Calculated properties

1. Si–N bond cleavage by aqueous H₂F₃⁻ in the silicon nitride cluster model Si(NH₂)₂(OH)-N(SiH₃)₂, 3 further explicit waters, etchant at 1 mol/L, associative path: ωB97M-V/SMD//B3LYP-D4 (remark: this method missed its lab check; the vibrations don't confirm a saddle) E_elec of the Si–F bond-forming transition state TS3 relative to the sum of the isolated reactant energies -114.7 kJ/mol